{"compound": "diamond-cubic germanium", "space_group": "#227", "system": "substitutional cobalt (Co_Ge), q=-1, S=1, approx. C3v, expt. lattice", "method": "DD-PBE0 on HSE06 geometries", "remark": "a mean over unlike nuclei or directions; sensitive to the k-mesh", "combined contribution of all cobalt atoms to the net spin magnetisation [electrons]": 1.71, "combined contribution of all germanium atoms to the net spin magnetisation [electrons]": 0.29}
{"compound": "pristine Cu(111)", "system": "surface Cu atom (bonded to 2 H and 9 Cu; 0.1 Å above the adsorbate-free surface's top heavy atom) beside the adsorbed product of the step SiH2* → SiH* + H* (earlier: SiH4 dissociates at its bond to H, then the fragment gives H to the face), θ = 1.14 nm⁻²", "method": "r2SCAN on r2SCAN+rVV10 geometries", "remark": "the product may have lower forms", "ground-state q_Bader(Cu) [e]": 0.17, "q_Bader(Cu) with the core hole (hole charge included) [e]": 0.68}